orthorhombic Ta<sub>2</sub>NbMoSe<sub>8</sub> (Imm2) by HSE06+D3(BJ) -> density of states within about 0.4 eV of the Fermi energy 0.458 states/eV per atom
monoclinic As<sub>8</sub>Te<sub>3</sub> (C2/m), neutral As-site vacancy (site 3 of 4), 33-atom cell by rev-vdW-DF2 -> density of states within about 0.4 eV of the Fermi energy 0.383 states/eV per atom
rhombohedral Mg<sub>4</sub>ZrNb<sub>3</sub>N<sub>8</sub> (R-3m) by SG4 -> density of states within about 0.4 eV of the Fermi energy 0.279 states/eV per atom
hexagonal ZrMn<sub>6</sub>GaGe<sub>5</sub> (P-6m2), Si on the Ge site (site 4 of 4), 1 in 15 by r²SCAN+rVV10 -> density of states within about 0.4 eV of the Fermi energy 0.428 states/eV per atom, spin polarisation in the vicinity of the Fermi level -11.57 %, total magnetic moment per cell 38.42 μ_B, highest spin magnetic moment among all atomic sites 2.502 μ_B